Calculated properties

When In3Ga2N5 (C2/m) is calculated with RPA@r2SCAN, the energy of formation is 0.07 eV per atom. When Co2FeB (Pnma) (under biaxial strain of +1% in the (100) plane) is calculated with PBEsol, the volume is 9.2 Å³ per atom. When CoFe2Ni3 (Amm2) is calculated with MEAM (force field), the volume is 11.4 Å³ per atom. We ran PET-MAD-S 1.6 (machine-learned potential) on AuTa4C2Sb (P-6m2) and found that its energy of formation is -0.44 eV per atom. When CsCl-type InLa (Pm-3m) is calculated with rVV10, the elastic constant C44 is 37.02 GPa, the Poisson's ratio (Hill average) is 0.321, the longitudinal speed of sound in a polycrystal is 3.403 km/s, the transverse speed of sound in a polycrystal is 1.746 km/s and the elastic Debye temperature is 184.9 K. We ran r2SCAN on Ni4ZrSb (F-43m) and found that its net moment is 0.18 μB per atom. When C28H14Cl2N4 (P-1) is calculated with HSE06+D3(BJ), the computed smallest direct gap is 0.330 eV. When TiBi (Pm-3m) is calculated with PBEsol, the energy of formation is -0.03 eV per atom.